First-principles data

Formula  Symmetry  Case  Method  Remark  Result  lab value
HfTiSi2C4  #156  -  PBE  -  hole effective mass (harmonic mean over directions) 1.820 m_0  -
PtNiCuAl2  #156  -  PBEsol  -  mean atomic volume 14.3 Å3/atom  -
TaNb3N4O4  #8  -  PBEsol  -  ΔE_mix vs. C2/m TaNO and C2/m NbNO 4.041 meV atom⁻¹  -
Hf3S5Te  #146  atomically thin sheet, 1 monolayer  LDA  -  electron affinity (EA) 5.26 eV  -
WMo2S6  #8  atomically thin sheet, 2 monolayers  HSE06  doubtful  VBM depth below vacuum 5.81 eV  -
zirconium oxide  #137  (100) surface plane, d_slab = 9.0 Å  HSE06@PBE  -  VBM depth below vacuum 6.27 eV  -
wurtzite indium(III) antimonide  #186  (10-10) surface plane, d_slab = 12.1 Å  LAK  -  VBM depth below vacuum 4.70 eV  InSb (F-43m): ionisation energy 4.77 eV
boron nitride  #187  atomically thin sheet, 3 monolayers  LDA  -  cleaving energy 0.16 J/m²  -
Ru3Al2Si  #164  -  LAK  -  near-Fermi-level density of states (DOS, window half-width ≈ 0.4 eV) 0.459 states/eV per atom  -
rhombohedral aluminium carbide  -  (11-20) surface plane, d_slab = 6.6 Å  B3LYP  -  electron affinity (EA) 2.61 eV  -
LaPtNiSi2  #107  (100) surface plane, d_slab = 8.3 Å  PBEsol  -  nearest-neighbor distance averaged over all atoms 2.483 angstrom; film thickness (nucleus to nucleus) 6.269 angstrom; smallest interatomic separation 2.256 angstrom  -
Ga3PAsSb  P3m1  neutral Sb-on-As antisite, 24-atom cell, from the pure elements  PET-OMAD-S (machine-learned potential)  -  E_form 0.52 eV  -
BiSbSTe2  #160  Cl_S, substituted fraction x = 1/7  PBE+D3(BJ)  -  a-axis length 4.251 angstrom; c-axis lattice parameter 28.64 angstrom; doped-site bond distance d_avg, averaged over the 6 nearest neighbours 3.082 angstrom; lattice volume change on a per-atom basis 1.000 %  -
PtInGa  F-43m  neutral Pt-on-Ga antisite, 24-atom cell  PBEsol  -  near-Fermi-level density of states (DOS, window half-width ≈ 0.4 eV) 0.365 states/eV per atom  -
Nb3CN2  #139  Ta_Nb (next to 1 C and 5 N), x_Ta = 16.7%  PBE  doubtful  near-Fermi-level density of states (DOS, window half-width ≈ 0.4 eV) 0.459 states/eV per atom  -
Ti2HfCN2  P3m1  neutral Hf vacancy, 24-atom cell  PW91  -  near-Fermi-level density of states (DOS, window half-width ≈ 0.4 eV) 0.262 states/eV per atom  -
Sc2Ti2O7  C2/m  -  MACE-MPA-0 (machine-learned potential)  -  formation energy -3.46 eV/atom  -
PbZrS2F2  -  sheet  PBE  doubtful  electron affinity (EA) 4.71 eV  -
Sc3In2N5  #139  -  PBEsol  -  calculated min. direct gap 0.272 eV  -
Ni2Cu3  C2/m  (100) surface, 7.2 Å film  LDA  -  near-Fermi-level density of states (DOS, window half-width ≈ 0.2 eV) 1.247 states/eV per atom  -
ZrGa3  #139  -  vdW-DF-cx  -  near-Fermi-level density of states (DOS, window half-width ≈ 0.2 eV) 0.281 states/eV per atom; average vF 7.280 10⁵ m/s  -
chalcopyrite BeSiAs2  #122  -  LAK  doubtful: it includes the strain energy of another functional's geometry  formation energy -0.25 eV/atom  -
Ti2Ni2GeSi  #31  (100) surface plane, d_slab = 7.3 Å  PBE  -  near-Fermi-level density of states (DOS, window half-width ≈ 0.2 eV) 0.961 states/eV per atom  -
Pt2GeSi  Pmn21  -  PBEsol  -  mean atomic volume 15.5 Å3/atom  -
Ga8TeSe3S4  -  sheet  LDA  -  formation energy -0.56 eV/atom  -
RuPdSi2  #4  (001) surface plane, d_slab = 4.7 Å  optB86b-vdW  doubtful: the gap is so narrow that the bands may be crossed or inverted  calculated min. direct gap 0.380 eV  -
InAlO3  #161  -  PBE+D3  doubtful: it includes the strain energy of another functional's geometry  formation energy -2.32 eV/atom  -
zirconium titanate  #51  (100) surface plane, d_slab = 7.8 Å  r2SCAN  -  nearest-neighbor distance averaged over all atoms 1.928 angstrom; film thickness (nucleus to nucleus) 6.478 angstrom; smallest interatomic separation 1.796 angstrom  -
In2Ga2P3As  #160  In_As[0], supercell of 32 atoms  WC  doubtful  M_tot per cell 0.000 μ_B  -
PdSe2  Pa-3  (110) surface, 8.8 Å film  PBE  -  nearest-neighbor distance averaged over all atoms 2.451 angstrom; film thickness (nucleus to nucleus) 8.649 angstrom; smallest interatomic separation 2.368 angstrom  -
ScBi2FeO6  R3  Ti substituting for Fe, 1 in 4  PBE  -  a-axis length 5.725 angstrom; c-axis lattice parameter 14.39 angstrom; doped-site bond distance d_avg, averaged over the 6 nearest neighbours 2.018 angstrom; lattice volume change on a per-atom basis 0.277 %  -
wurtzite ZnTe  P63mc  (10-10) surface, 14.8 Å film  PET-OMat-S (machine-learned potential)  -  surface energy σ 0.21 J/m²  ZnTe (F-43m): surface energy 0.56 J/m² ((110) face, fracture energy, fracture experiments)